Calculated properties

rev-vdW-DF2 with HSE06 band edges gives the Co(Al) defect in zinc-blende AlP (space group F-43m, cubic) (Δμi = 0 for all elements, relative to the elemental phases) (remark: not checked against measurements) a formation energy with Fermi level in mid gap of 2.54 eV and a most stable charge with Fermi level in mid gap of -1 e.
transition-state theory on optB88-vdW//r2SCAN+rVV10 predicts that the reaction O-H* + Ru(tmm)(CO)3 → O-Ru(CO)3(tmm·H)* (Ru(tmm)(CO)3 = tricarbonyl(trimethylenemethane)ruthenium) at a full inhibitor layer of ethanol (bound by EtOH + OH* → C2H5O* + H2O; 5.6 per nm²), less one molecule per cell, on Cu₂O(100) surface bearing 5.6 bridging OH groups per nm², representing the native oxide of copper (1.43 nm² supercell, gas pressure 10 Pa) (remark: not checked against measurements; with estimated vibrations) has a log10 of the rate constant of the reaction from the adsorbed state in s⁻¹ (250 °C) of -7.2.